First-principles data

A (010) slab of monoclinic KRuPb2O6 (P21/c) (9.4-Å-thick slab) was studied in hybrid DFT (HSE06), where its total magnetic moment per atom equals 0.17 μ_B/atom.